DFT results

1. hydroxylated α-Al2O3(0001), with 15.3 bridging OH per nm², N atom (in C9H17N2Zr; bonded to 2 C and Zr; one of 2 alike) of the adsorbed product of the step O-H* + ZrCp(NMe2)3 → O-Zr(C5H5)(NMe2)2* + HNMe2, coverage 0.73 per nm²: r2SCAN+rVV10 (remark: the product may have lower forms) N-C bond distance 1.44 Å, N-Zr bond distance 2.18 Å, height h above the top non-H atom of the adsorbate-free slab 2.5 Å